Calculated properties

1. TiTa$_{2}$Si$_{6}$ (C222), slab: large: r2SCAN meta-GGA energy of hydrogen adsorption with the regularized-restored SCAN (r²SCAN) functional -0.44 eV